Computed values

Q: What does PBEsol on HSE06 geometries give for Sc on Zr's site in monoclinic ZrO2 in P21/c (charge 0, spin 1/2, about C1 symmetry, nucleus: Zr with 7 O at 2.05 to 2.26 Å, 2.26 Å from the atom with the most spin) (remark: a lower, rearranged state exists; the isotropic part lacks core polarization)?
A: The anisotropic component (A∥ − A_iso)/2 of the ⁹¹Zr hyperfine tensor is 0.30 MHz.